When PdPt₃Te₄ (C2/m) is calculated with HSE03, the atomic volume is 22 A^3/atom.